Calculated properties

| Compound | Case | Functional | Remark | Participation of the named motion in the band [%] |
|---|---|---|---|---|
| a-SiO2 with 4.1 surface OH sites per nm² | band of the umbrella of CH3 bonded to O (mixed with the scissor of CH2 bonded to two C; 3 modes per cell) at the reacting site after the step O-H* + Si(nPr)(OMe)3 → O-Si(nPr)(OMe)2* + MeOH, 1.5 nm² cell | r2SCAN+rVV10 | one small patch, and a learned potential made the glass; the product may have lower forms | 60 |
| Si(100)-(2×1) with coadsorbed NH2 and H (one pair per dimer, all NH2 along one edge of the dimer row) | band of the Hf-Cl stretch of Cl bonded to Hf (mixed with the motion of the slab's own bonds; the higher in wavenumber of 2 such; one mode per cell) at the reacting site after the step N-H* + HfCl4 → N-HfCl3* + HCl, 1.2 nm² cell | r2SCAN+rVV10 | the product may have lower forms; less sure, as it couples to atoms that were held | 53 |